Simulation summary

| Formula | Space group | System | Method | Result |
|---|---|---|---|---|
| Mg$_{3}$Se$_{2}$Te | Cm | - | SevenNet-0 (machine-learned potential) | V/N 29.2 Å³ per atom |
| (010) Pt$_{7}$Cu$_{5}$ surface | C2/m | film thickness 12.1 Å | r2SCAN | γ$_{surf}$ 2.12 J m⁻² |